Relaxed structures from a DFT study of the etch step (*O)3SiF + HF(g) + HF(g) → (*O)2SiF2 + *OH + HF(g) (HF breaking the Si-O back bond, with a second HF as the proton's relay) on α-quartz SiO2(10-10) with 7.6 vicinal silanols per nm²

They can include metastable forms, forms that only their symmetry keeps from distorting, and reference structures, such as a clean host or a free molecule. Many lattices were held, and may come from another functional. Learned potentials proposed many of the starting structures, and made any amorphous part.

A slab (3 F, 21 H, 69 O and 30 Si atoms), relaxed in r2SCAN+rVV10 with the first 50 atoms held:
123
Lattice="11.1211 0 0 0.9374 11.7659 0 0 0 25" pbc="T T F"
O 2.27 1.44 6
O 9.13 3.794 6
O 4.869 6.147 6
O 11.729 8.5 6
O 7.468 10.853 6
H 9.507 0.821 6.15
H 1.326 1.627 6.058
H 5.245 3.174 6.15
H 8.186 3.98 6.058
H 0.985 5.527 6.15
H 3.925 6.333 6.058
H 7.845 7.88 6.15
H 10.785 8.686 6.058
H 3.584 10.234 6.15
H 6.524 11.04 6.058
O 10.154 1.363 6.607
O 5.893 3.716 6.607
O 1.633 6.069 6.607
O 8.493 8.422 6.607
O 4.232 10.776 6.607
Si 2.844 0.477 7.166
Si 9.704 2.83 7.166
Si 5.443 5.183 7.166
Si 1.182 7.536 7.166
Si 8.042 9.889 7.166
O 4.239 1.069 7.729
O 11.099 3.422 7.729
O 6.838 5.776 7.729
O 2.577 8.129 7.729
O 9.437 10.482 7.729
O 1.736 0.404 8.335
O 8.596 2.757 8.335
O 4.335 5.111 8.335
O 11.195 7.464 8.335
O 6.935 9.817 8.335
O 6.589 1.14 8.897
O 2.328 3.493 8.897
O 9.188 5.846 8.897
O 4.928 8.199 8.897
O 11.788 10.553 8.897
Si 5.005 1.33 9.123
Si 0.744 3.684 9.123
Si 7.604 6.037 9.123
Si 3.343 8.39 9.123
Si 10.203 10.743 9.123
Si 8.002 1.723 9.425
Si 3.741 4.076 9.425
Si 10.601 6.429 9.425
Si 6.34 8.782 9.425
Si 2.079 11.135 9.425
O 4.746 2.837 9.641
O 3.08 9.893 9.65
O 9.009 0.484 9.651
O 0.488 5.191 9.654
O 7.342 7.542 9.659
O 11.325 2.623 10.208
O 7.035 4.978 10.196
O 2.824 7.335 10.235
O 9.575 9.681 10.166
O 4.489 0.307 10.276
O 0.97 0.158 10.817
O 7.781 2.491 10.821
O 3.607 4.871 10.828
O 10.376 7.212 10.81
O 6.109 9.58 10.817
Si 0.784 1.666 11.372
Si 7.533 3.992 11.368
Si 3.324 6.346 11.408
Si 9.931 8.666 11.361
Si 5.848 11.047 11.448
O 2.192 2.262 11.899
O 8.932 4.551 11.951
O 4.628 6.988 12.134
O 11.167 9.275 12.171
O 7.196 11.52 12.211
O 8.644 8.493 12.319
O 6.388 3.952 12.491
O 2.124 6.262 12.5
O 4.634 10.961 12.549
O 10.848 1.637 12.577
O 8.772 0.116 12.918
H 2.325 7.97 13.007
O 11.256 4.637 13.146
O 4.448 2.337 13.206
Si 9.679 4.861 13.347
O 2.384 8.909 13.262
Si 7.244 0.235 13.4
Si 2.857 2.517 13.361
O 6.882 6.946 13.49
Si 0.886 9.483 13.526
Si 10.172 0.59 13.605
Si 5.311 7.29 13.577
Si 8.354 7.595 13.64
Si 5.861 2.965 13.664
Si 1.543 5.258 13.663
O 9.42 6.395 13.77
O 0.926 11.061 13.834
O 6.895 1.74 13.857
O 2.56 4.027 13.86
O 5.192 8.847 14.026
Si 4.624 10.342 14.033
O 2.369 1.418 14.442
O 9.145 3.872 14.536
O 4.638 6.335 14.706
O 8.126 11.043 14.73
O 11.418 8.613 14.773
H 1.524 1.497 14.897
H 8.27 4.039 14.913
H 8.386 9.45 14.901
F 5.594 11.241 14.923
O 10.03 1.313 15.038
H 9.705 2.234 15.002
O 1.426 6.056 15.047
O 8.602 8.487 14.966
H 10.466 8.635 15.001
F 3.339 10.44 14.954
O 5.867 3.789 15.053
H 5.391 4.641 15.068
H 1.007 6.937 15.077
H 3.999 6.743 15.317
H 7.354 11.198 15.289
H 3.024 8.914 15.867
F 3.179 8.103 16.304

A slab (3 F, 21 H, 69 O and 30 Si atoms), relaxed in r2SCAN+rVV10 with the first 50 atoms held:
123
Lattice="11.1211 0 0 0.9374 11.7659 0 0 0 25" pbc="T T F"
O 2.27 1.44 6
O 9.13 3.794 6
O 4.869 6.147 6
O 11.729 8.5 6
O 7.468 10.853 6
H 9.507 0.821 6.15
H 1.326 1.627 6.058
H 5.245 3.174 6.15
H 8.186 3.98 6.058
H 0.985 5.527 6.15
H 3.925 6.333 6.058
H 7.845 7.88 6.15
H 10.785 8.686 6.058
H 3.584 10.234 6.15
H 6.524 11.04 6.058
O 10.154 1.363 6.607
O 5.893 3.716 6.607
O 1.633 6.069 6.607
O 8.493 8.422 6.607
O 4.232 10.776 6.607
Si 2.844 0.477 7.166
Si 9.704 2.83 7.166
Si 5.443 5.183 7.166
Si 1.182 7.536 7.166
Si 8.042 9.889 7.166
O 4.239 1.069 7.729
O 11.099 3.422 7.729
O 6.838 5.776 7.729
O 2.577 8.129 7.729
O 9.437 10.482 7.729
O 1.736 0.404 8.335
O 8.596 2.757 8.335
O 4.335 5.111 8.335
O 11.195 7.464 8.335
O 6.935 9.817 8.335
O 6.589 1.14 8.897
O 2.328 3.493 8.897
O 9.188 5.846 8.897
O 4.928 8.199 8.897
O 11.788 10.553 8.897
Si 5.005 1.33 9.123
Si 0.744 3.684 9.123
Si 7.604 6.037 9.123
Si 3.343 8.39 9.123
Si 10.203 10.743 9.123
Si 8.002 1.723 9.425
Si 3.741 4.076 9.425
Si 10.601 6.429 9.425
Si 6.34 8.782 9.425
Si 2.079 11.135 9.425
O 9.008 0.483 9.652
O 4.744 2.836 9.653
O 0.482 5.188 9.653
O 7.345 7.543 9.652
O 3.084 9.896 9.654
O 4.457 0.288 10.234
O 0.211 2.635 10.223
O 7.049 4.993 10.226
O 2.788 7.342 10.212
O 9.625 9.69 10.202
O 0.955 0.151 10.821
O 7.805 2.509 10.816
O 3.532 4.861 10.818
O 10.393 7.211 10.817
O 6.125 9.564 10.821
Si 0.633 1.625 11.403
Si 7.45 3.972 11.41
Si 3.185 6.331 11.4
Si 10.036 8.68 11.388
Si 5.84 11.043 11.412
O 11.356 9.272 12.112
O 7.198 11.597 12.095
O 1.963 2.166 12.155
O 8.765 4.539 12.168
O 4.497 6.889 12.167
O 10.494 1.532 12.399
O 6.176 3.827 12.393
O 1.894 6.237 12.365
O 8.78 8.545 12.389
O 4.62 10.947 12.476
O 2.612 9.332 13.266
O 9.523 11.727 13.342
O 11.134 4.649 13.394
O 6.861 6.992 13.384
Si 6.992 0.188 13.493
O 4.28 2.292 13.488
Si 2.697 2.585 13.529
Si 9.543 4.894 13.539
Si 5.276 7.229 13.541
Si 1.034 9.612 13.468
Si 1.461 5.344 13.647
Si 4.048 9.983 13.632
Si 10.03 0.618 13.652
Si 5.753 2.954 13.698
Si 8.315 7.665 13.673
O 2.542 4.16 13.813
O 0.89 11.169 13.847
O 6.795 1.739 13.883
O 9.355 6.452 13.902
O 5.07 8.783 13.926
O 7.325 10.988 14.649
O 11.621 8.668 14.692
O 2.049 1.739 14.78
O 9.014 3.935 14.751
O 4.746 6.27 14.752
H 1.081 1.721 14.92
O 10.19 1.5 15
H 9.739 2.373 15.026
O 5.943 3.859 15.022
H 8.078 3.981 15.015
H 5.496 4.732 15.045
O 1.614 6.224 14.992
H 3.81 6.312 15.01
H 1.184 7.106 15.007
O 8.436 8.574 14.998
H 10.694 8.743 14.974
H 8 9.457 14.975
F 3.916 10.834 14.951
H 6.965 11.416 15.463
H 2.772 1.429 16.059
F 5.52 0.428 16.768
H 4.612 0.749 16.818
F 3.238 1.302 16.909

A slab (3 F, 21 H, 69 O and 30 Si atoms), relaxed in r2SCAN+rVV10 with the first 50 atoms held:
123
Lattice="11.1211 0 0 0.9374 11.7659 0 0 0 25" pbc="T T F"
O 2.27 1.44 6
O 9.13 3.794 6
O 4.869 6.147 6
O 11.729 8.5 6
O 7.468 10.853 6
H 9.507 0.821 6.15
H 1.326 1.627 6.058
H 5.245 3.174 6.15
H 8.186 3.98 6.058
H 0.985 5.527 6.15
H 3.925 6.333 6.058
H 7.845 7.88 6.15
H 10.785 8.686 6.058
H 3.584 10.234 6.15
H 6.524 11.04 6.058
O 10.154 1.363 6.607
O 5.893 3.716 6.607
O 1.633 6.069 6.607
O 8.493 8.422 6.607
O 4.232 10.776 6.607
Si 2.844 0.477 7.166
Si 9.704 2.83 7.166
Si 5.443 5.183 7.166
Si 1.182 7.536 7.166
Si 8.042 9.889 7.166
O 4.239 1.069 7.729
O 11.099 3.422 7.729
O 6.838 5.776 7.729
O 2.577 8.129 7.729
O 9.437 10.482 7.729
O 1.736 0.404 8.335
O 8.596 2.757 8.335
O 4.335 5.111 8.335
O 11.195 7.464 8.335
O 6.935 9.817 8.335
O 6.589 1.14 8.897
O 2.328 3.493 8.897
O 9.188 5.846 8.897
O 4.928 8.199 8.897
O 11.788 10.553 8.897
Si 5.005 1.33 9.123
Si 0.744 3.684 9.123
Si 7.604 6.037 9.123
Si 3.343 8.39 9.123
Si 10.203 10.743 9.123
Si 8.002 1.723 9.425
Si 3.741 4.076 9.425
Si 10.601 6.429 9.425
Si 6.34 8.782 9.425
Si 2.079 11.135 9.425
O 9.004 0.481 9.654
O 4.746 2.836 9.652
O 0.484 5.19 9.652
O 7.346 7.543 9.656
O 3.083 9.895 9.653
O 4.449 0.286 10.227
O 11.321 2.633 10.219
O 7.021 4.98 10.194
O 2.798 7.347 10.232
O 9.652 9.687 10.207
O 0.964 0.16 10.82
O 7.794 2.503 10.817
O 3.52 4.853 10.819
O 10.413 7.211 10.821
O 6.127 9.567 10.82
Si 0.65 1.638 11.407
Si 7.444 3.977 11.382
Si 3.233 6.329 11.408
Si 10.125 8.699 11.385
Si 5.834 11.046 11.404
O 11.49 9.271 12.048
O 1.979 2.218 12.125
O 8.773 4.572 12.083
O 4.597 6.86 12.095
O 7.187 11.606 12.091
O 10.523 1.523 12.423
O 6.199 3.855 12.396
O 2.005 6.246 12.46
O 8.924 8.627 12.451
O 4.626 10.954 12.482
O 11.153 4.592 13.212
O 6.981 7.012 13.218
O 9.53 11.705 13.307
O 4.293 2.315 13.41
Si 9.581 4.88 13.441
Si 5.397 7.219 13.448
O 2.67 9.334 13.35
Si 7.013 0.195 13.468
Si 1.083 9.607 13.456
Si 2.696 2.529 13.551
Si 1.448 5.272 13.625
Si 8.407 7.657 13.64
Si 4.125 9.961 13.649
Si 10.034 0.604 13.661
Si 5.752 2.96 13.677
O 9.443 6.436 13.843
O 5.186 8.772 13.839
O 6.791 1.736 13.868
O 2.49 4.096 13.931
O 11.998 11.142 13.871
O 11.61 8.625 14.631
O 2.149 1.568 14.718
O 9.047 3.928 14.657
O 4.866 6.277 14.659
O 7.416 10.985 14.674
H 8.119 4.002 14.94
H 0.957 7.084 14.894
H 10.699 8.759 14.94
O 10.102 1.456 15.027
H 1.234 1.608 15.023
H 9.706 2.352 15.011
O 5.935 3.85 15.011
H 5.514 4.74 14.996
O 1.28 6.149 14.993
O 8.456 8.489 15.024
H 8.042 9.377 15.018
F 4.138 10.761 15.005
H 6.604 11.225 15.136
H 4.602 6.731 15.495
H 1.821 5.918 16.326
F 4.065 7.437 16.834
H 3.347 6.845 17.104
F 2.241 5.872 17.22

A slab (3 F, 21 H, 69 O and 30 Si atoms), relaxed in r2SCAN+rVV10 with the first 50 atoms held:
123
Lattice="11.1211 0 0 0.9374 11.7659 0 0 0 25" pbc="T T F"
O 2.27 1.44 6
O 9.13 3.794 6
O 4.869 6.147 6
O 11.729 8.5 6
O 7.468 10.853 6
H 9.507 0.821 6.15
H 1.326 1.627 6.058
H 5.245 3.174 6.15
H 8.186 3.98 6.058
H 0.985 5.527 6.15
H 3.925 6.333 6.058
H 7.845 7.88 6.15
H 10.785 8.686 6.058
H 3.584 10.234 6.15
H 6.524 11.04 6.058
O 10.154 1.363 6.607
O 5.893 3.716 6.607
O 1.633 6.069 6.607
O 8.493 8.422 6.607
O 4.232 10.776 6.607
Si 2.844 0.477 7.166
Si 9.704 2.83 7.166
Si 5.443 5.183 7.166
Si 1.182 7.536 7.166
Si 8.042 9.889 7.166
O 4.239 1.069 7.729
O 11.099 3.422 7.729
O 6.838 5.776 7.729
O 2.577 8.129 7.729
O 9.437 10.482 7.729
O 1.736 0.404 8.335
O 8.596 2.757 8.335
O 4.335 5.111 8.335
O 11.195 7.464 8.335
O 6.935 9.817 8.335
O 6.589 1.14 8.897
O 2.328 3.493 8.897
O 9.188 5.846 8.897
O 4.928 8.199 8.897
O 11.788 10.553 8.897
Si 5.005 1.33 9.123
Si 0.744 3.684 9.123
Si 7.604 6.037 9.123
Si 3.343 8.39 9.123
Si 10.203 10.743 9.123
Si 8.002 1.723 9.425
Si 3.741 4.076 9.425
Si 10.601 6.429 9.425
Si 6.34 8.782 9.425
Si 2.079 11.135 9.425
O 9.007 0.483 9.653
O 4.744 2.835 9.651
O 0.484 5.189 9.651
O 7.347 7.544 9.655
O 3.082 9.895 9.654
O 4.461 0.289 10.236
O 0.215 2.635 10.226
O 7.015 4.979 10.184
O 2.81 7.346 10.238
O 9.642 9.694 10.212
O 0.942 0.148 10.822
O 7.8 2.511 10.815
O 3.523 4.85 10.821
O 10.402 7.211 10.818
O 6.124 9.57 10.819
Si 0.618 1.621 11.411
Si 7.472 3.994 11.373
Si 3.246 6.329 11.416
Si 10.041 8.676 11.392
Si 5.863 11.053 11.413
O 8.808 4.612 12.037
O 4.617 6.852 12.105
O 7.23 11.598 12.082
O 1.94 2.136 12.187
O 11.357 9.234 12.151
O 10.466 1.523 12.394
O 6.258 3.906 12.421
O 8.781 8.558 12.386
O 2.029 6.248 12.476
O 4.664 10.98 12.506
O 11.171 4.588 13.151
O 2.662 9.324 13.17
O 4.348 2.339 13.288
Si 9.61 4.898 13.404
O 6.941 6.942 13.383
Si 1.102 9.626 13.438
O 9.541 11.669 13.354
Si 7.019 0.194 13.484
Si 2.767 2.535 13.511
Si 5.354 7.206 13.499
Si 1.453 5.262 13.63
Si 4.094 9.946 13.601
Si 10.035 0.604 13.655
Si 5.793 2.972 13.662
Si 8.378 7.644 13.664
O 6.843 1.757 13.834
O 9.462 6.453 13.835
O 5.158 8.773 13.834
O 0.933 11.176 13.825
O 2.506 4.075 13.893
O 9.074 3.931 14.61
O 4.76 6.295 14.711
O 7.353 11.03 14.68
O 2.397 1.574 14.781
O 11.779 8.716 14.751
H 8.163 4.033 14.929
H 0.825 6.91 14.947
O 10.147 1.458 15.017
H 9.754 2.356 15.002
O 5.896 3.833 15.021
H 5.438 4.698 15.047
O 1.272 6.053 15.02
O 8.494 8.542 15.002
H 8.033 9.408 15.008
F 3.9 10.703 14.966
H 1.485 1.459 15.078
H 10.88 8.858 15.092
H 6.679 11.46 15.244
H 4.067 6.701 15.26
H 3.732 1 15.592
H 2.161 8.287 15.742
F 4.612 0.866 15.94
F 3.056 8.146 15.992

A slab (3 F, 21 H, 69 O and 30 Si atoms), relaxed in r2SCAN+rVV10 with the first 50 atoms held:
123
Lattice="11.1211 0 0 0.9374 11.7659 0 0 0 25" pbc="T T F"
O 2.27 1.44 6
O 9.13 3.794 6
O 4.869 6.147 6
O 11.729 8.5 6
O 7.468 10.853 6
H 9.507 0.821 6.15
H 1.326 1.627 6.058
H 5.245 3.174 6.15
H 8.186 3.98 6.058
H 0.985 5.527 6.15
H 3.925 6.333 6.058
H 7.845 7.88 6.15
H 10.785 8.686 6.058
H 3.584 10.234 6.15
H 6.524 11.04 6.058
O 10.154 1.363 6.607
O 5.893 3.716 6.607
O 1.633 6.069 6.607
O 8.493 8.422 6.607
O 4.232 10.776 6.607
Si 2.844 0.477 7.166
Si 9.704 2.83 7.166
Si 5.443 5.183 7.166
Si 1.182 7.536 7.166
Si 8.042 9.889 7.166
O 4.239 1.069 7.729
O 11.099 3.422 7.729
O 6.838 5.776 7.729
O 2.577 8.129 7.729
O 9.437 10.482 7.729
O 1.736 0.404 8.335
O 8.596 2.757 8.335
O 4.335 5.111 8.335
O 11.195 7.464 8.335
O 6.935 9.817 8.335
O 6.589 1.14 8.897
O 2.328 3.493 8.897
O 9.188 5.846 8.897
O 4.928 8.199 8.897
O 11.788 10.553 8.897
Si 5.005 1.33 9.123
Si 0.744 3.684 9.123
Si 7.604 6.037 9.123
Si 3.343 8.39 9.123
Si 10.203 10.743 9.123
Si 8.002 1.723 9.425
Si 3.741 4.076 9.425
Si 10.601 6.429 9.425
Si 6.34 8.782 9.425
Si 2.079 11.135 9.425
O 4.748 2.836 9.649
O 9.003 0.481 9.651
O 0.486 5.191 9.653
O 7.345 7.544 9.654
O 3.081 9.894 9.657
O 4.429 0.28 10.212
O 11.299 2.625 10.199
O 7.057 4.99 10.22
O 2.806 7.35 10.237
O 9.658 9.696 10.223
O 0.938 0.153 10.823
O 7.807 2.505 10.82
O 3.56 4.864 10.816
O 10.395 7.211 10.818
O 6.114 9.563 10.818
Si 0.679 1.654 11.39
Si 7.495 3.982 11.399
Si 3.226 6.326 11.411
Si 10.026 8.669 11.402
Si 5.801 11.041 11.395
O 2.067 2.26 11.966
O 8.837 4.547 12.109
O 7.142 11.615 12.08
O 4.557 6.879 12.159
O 11.326 9.19 12.221
O 6.252 3.884 12.42
O 1.97 6.203 12.415
O 8.729 8.546 12.355
O 10.62 1.599 12.486
O 4.579 10.931 12.456
O 9.554 11.738 13.082
Si 7.06 0.214 13.394
O 4.338 2.284 13.357
Si 2.732 2.508 13.429
O 11.177 4.631 13.387
O 2.592 9.364 13.377
Si 9.593 4.898 13.495
O 6.893 6.989 13.477
Si 1.008 9.633 13.533
Si 10.002 0.652 13.643
Si 5.297 7.219 13.554
Si 5.777 2.953 13.661
Si 1.52 5.269 13.667
Si 8.359 7.66 13.662
Si 4.059 9.989 13.651
O 6.828 1.739 13.849
O 9.432 6.471 13.827
O 2.571 4.067 13.856
O 5.083 8.78 13.905
O 11.928 11.168 13.916
O 1.949 1.497 14.381
O 7.532 10.997 14.63
O 8.994 3.998 14.717
O 4.738 6.269 14.757
O 11.628 8.733 14.844
O 9.768 1.408 15.03
H 9.513 2.351 15.019
O 5.911 3.815 15.023
H 8.053 4.07 14.951
H 5.459 4.684 15.048
O 1.663 6.155 15.02
H 3.795 6.301 14.993
H 1.218 7.019 15.041
O 8.601 8.57 14.982
H 10.66 8.69 14.994
H 8.189 9.463 14.971
F 4.064 10.826 14.986
H 2.02 1.305 15.331
H 6.924 11.362 15.281
H 1.255 9.453 16.13
F 1.814 9.868 16.785
H 2.333 11.456 16.792
F 1.713 0.573 16.892

A slab (2 F, 20 H, 69 O and 30 Si atoms), relaxed in r2SCAN+rVV10 with the first 50 atoms held:
121
Lattice="11.1211 0 0 0.9374 11.7659 0 0 0 25" pbc="T T F"
O 2.27 1.44 6
O 9.13 3.794 6
O 4.869 6.147 6
O 11.729 8.5 6
O 7.468 10.853 6
H 9.507 0.821 6.15
H 1.326 1.627 6.058
H 5.245 3.174 6.15
H 8.186 3.98 6.058
H 0.985 5.527 6.15
H 3.925 6.333 6.058
H 7.845 7.88 6.15
H 10.785 8.686 6.058
H 3.584 10.234 6.15
H 6.524 11.04 6.058
O 10.154 1.363 6.607
O 5.893 3.716 6.607
O 1.633 6.069 6.607
O 8.493 8.422 6.607
O 4.232 10.776 6.607
Si 2.844 0.477 7.166
Si 9.704 2.83 7.166
Si 5.443 5.183 7.166
Si 1.182 7.536 7.166
Si 8.042 9.889 7.166
O 4.239 1.069 7.729
O 11.099 3.422 7.729
O 6.838 5.776 7.729
O 2.577 8.129 7.729
O 9.437 10.482 7.729
O 1.736 0.404 8.335
O 8.596 2.757 8.335
O 4.335 5.111 8.335
O 11.195 7.464 8.335
O 6.935 9.817 8.335
O 6.589 1.14 8.897
O 2.328 3.493 8.897
O 9.188 5.846 8.897
O 4.928 8.199 8.897
O 11.788 10.553 8.897
Si 5.005 1.33 9.123
Si 0.744 3.684 9.123
Si 7.604 6.037 9.123
Si 3.343 8.39 9.123
Si 10.203 10.743 9.123
Si 8.002 1.723 9.425
Si 3.741 4.076 9.425
Si 10.601 6.429 9.425
Si 6.34 8.782 9.425
Si 2.079 11.135 9.425
O 0.484 5.19 9.649
O 9.006 0.483 9.651
O 4.744 2.834 9.657
O 7.347 7.544 9.654
O 3.083 9.896 9.651
O 4.453 0.264 10.198
O 0.213 2.642 10.242
O 7.053 4.99 10.218
O 2.784 7.345 10.219
O 9.653 9.694 10.222
O 0.939 0.155 10.818
O 7.802 2.506 10.82
O 3.554 4.871 10.815
O 10.398 7.212 10.818
O 6.086 9.548 10.822
Si 0.706 1.641 11.412
Si 7.484 3.983 11.397
Si 3.17 6.327 11.405
Si 10.038 8.673 11.405
Si 5.858 11.042 11.384
O 2.103 2.188 12.032
O 7.27 11.579 11.973
O 8.817 4.537 12.126
O 4.454 6.907 12.21
O 11.332 9.224 12.21
O 6.231 3.894 12.412
O 1.883 6.182 12.365
O 8.749 8.533 12.372
O 10.684 1.574 12.548
O 4.719 11.002 12.535
O 9.627 11.687 13.073
Si 7.127 0.195 13.311
H 4.894 11.565 13.296
O 4.363 2.277 13.392
O 11.132 4.635 13.419
O 6.824 7.004 13.372
Si 2.757 2.545 13.474
Si 9.545 4.876 13.53
Si 5.826 2.927 13.647
Si 5.239 7.136 13.593
Si 8.289 7.642 13.643
Si 10.051 0.602 13.677
O 6.901 1.727 13.743
Si 1.472 5.29 13.655
O 2.413 9.099 13.684
Si 0.849 9.533 13.657
O 2.555 4.105 13.825
O 9.322 6.434 13.887
O 11.975 11.116 13.973
O 4.949 8.619 14.191
O 7.462 11.041 14.546
H 2.093 0.752 14.73
O 2.074 1.712 14.669
O 8.972 3.935 14.73
O 4.771 6.049 14.725
Si 3.605 9.288 14.732
O 11.282 8.644 14.832
H 8.007 9.455 14.899
H 9.529 2.305 15.031
O 6.026 3.729 15.04
H 8.027 3.978 14.967
H 3.853 6.081 15.043
O 1.631 6.18 14.998
O 8.398 8.557 14.978
H 10.329 8.696 15.034
O 9.766 1.357 15.059
H 5.562 4.594 15.089
H 1.105 6.996 15.092
F 3.879 10.811 15.091
H 7.387 11.509 15.385
F 3.206 8.636 16.112

A slab (3 F, 21 H, 69 O and 30 Si atoms), relaxed in r2SCAN+rVV10 with the first 50 atoms held:
123
Lattice="11.1211 0 0 0.9374 11.7659 0 0 0 25" pbc="T T F"
O 2.27 1.44 6
O 9.13 3.794 6
O 4.869 6.147 6
O 11.729 8.5 6
O 7.468 10.853 6
H 9.507 0.821 6.15
H 1.326 1.627 6.058
H 5.245 3.174 6.15
H 8.186 3.98 6.058
H 0.985 5.527 6.15
H 3.925 6.333 6.058
H 7.845 7.88 6.15
H 10.785 8.686 6.058
H 3.584 10.234 6.15
H 6.524 11.04 6.058
O 10.154 1.363 6.607
O 5.893 3.716 6.607
O 1.633 6.069 6.607
O 8.493 8.422 6.607
O 4.232 10.776 6.607
Si 2.844 0.477 7.166
Si 9.704 2.83 7.166
Si 5.443 5.183 7.166
Si 1.182 7.536 7.166
Si 8.042 9.889 7.166
O 4.239 1.069 7.729
O 11.099 3.422 7.729
O 6.838 5.776 7.729
O 2.577 8.129 7.729
O 9.437 10.482 7.729
O 1.736 0.404 8.335
O 8.596 2.757 8.335
O 4.335 5.111 8.335
O 11.195 7.464 8.335
O 6.935 9.817 8.335
O 6.589 1.14 8.897
O 2.328 3.493 8.897
O 9.188 5.846 8.897
O 4.928 8.199 8.897
O 11.788 10.553 8.897
Si 5.005 1.33 9.123
Si 0.744 3.684 9.123
Si 7.604 6.037 9.123
Si 3.343 8.39 9.123
Si 10.203 10.743 9.123
Si 8.002 1.723 9.425
Si 3.741 4.076 9.425
Si 10.601 6.429 9.425
Si 6.34 8.782 9.425
Si 2.079 11.135 9.425
O 9.008 0.483 9.654
O 4.743 2.835 9.652
O 0.484 5.19 9.651
O 7.346 7.543 9.655
O 3.082 9.895 9.654
O 4.461 0.289 10.243
O 0.224 2.642 10.238
O 7.024 4.979 10.189
O 2.797 7.342 10.228
O 9.62 9.682 10.184
O 0.972 0.164 10.82
O 7.8 2.51 10.814
O 3.523 4.851 10.822
O 10.407 7.213 10.819
O 6.114 9.558 10.821
Si 0.629 1.628 11.423
Si 7.473 3.991 11.377
Si 3.225 6.328 11.408
Si 10.098 8.702 11.366
Si 5.85 11.039 11.416
O 11.457 9.312 11.998
O 8.809 4.593 12.058
O 4.571 6.867 12.119
O 7.225 11.568 12.079
O 1.931 2.17 12.226
O 10.468 1.509 12.391
O 6.251 3.901 12.416
O 1.987 6.227 12.445
O 8.912 8.623 12.445
O 4.659 10.941 12.518
O 11.14 4.603 13.248
O 6.964 7.03 13.207
O 2.649 9.284 13.221
O 4.337 2.393 13.349
O 9.545 11.649 13.348
Si 1.08 9.617 13.393
Si 7.021 0.168 13.474
Si 9.564 4.888 13.451
Si 5.385 7.199 13.475
Si 2.754 2.568 13.557
Si 1.431 5.288 13.638
Si 8.387 7.67 13.644
Si 4.08 9.92 13.626
Si 10.038 0.589 13.653
Si 5.818 2.969 13.672
O 6.841 1.731 13.802
O 0.937 11.161 13.822
O 9.413 6.442 13.867
O 5.122 8.735 13.903
O 2.475 4.109 13.959
O 9.02 3.913 14.64
O 11.585 8.658 14.576
O 4.956 6.203 14.676
O 7.348 11.019 14.678
O 2.387 1.595 14.816
H 8.09 3.973 14.929
H 0.893 7.093 14.865
H 10.688 8.836 14.904
O 10.146 1.448 15.012
H 9.734 2.337 15.005
O 6.028 3.813 15.031
H 5.627 4.715 15.029
O 1.292 6.193 14.99
O 8.419 8.522 15.013
H 7.976 9.398 15.016
F 3.894 10.693 14.985
H 1.473 1.447 15.095
H 6.681 11.46 15.241
H 4.338 6.486 15.393
H 3.733 1.004 15.606
F 4.619 0.871 15.938
H 2.41 6.462 15.963
F 3.196 6.73 16.477
